tetragonal V<sub>3</sub>PdCu (I4mm, no. 107) was studied in r2SCAN, where its density of states within about 0.2 eV of the Fermi level equals 0.829 states/eV per atom, its Drude plasma energy (mean over directions) equals 3.590 eV, its Drude plasma energy (in the basal plane) equals 3.991 eV, its Drude plasma energy (along c) equals 2.609 eV, its resistivity times mean free path, ρλ (mean over directions) equals 12.53 10⁻¹⁶ Ω m² and its resistivity times mean free path, ρλ (in the basal plane) equals 9.819 10⁻¹⁶ Ω m².

Within r2SCAN, tetragonal RhPb<sub>2</sub> (I4/mcm, no. 140) (same cell size and shape as RhSn<sub>2</sub>) is found to have a density of states within about 0.2 eV of the Fermi level of 0.428 states/eV per atom.

Within SCAN, monoclinic tin (C2/m, no. 12) is found to have a density of states within about 0.2 eV of the Fermi level of 0.070 states/eV per atom.

orthorhombic PtTe<sub>5</sub> (Cmmm, no. 65) (at p = 3 GPa) was studied in r2SCAN+rVV10, where its density of states within about 0.2 eV of the Fermi level equals 0.327 states/eV per atom.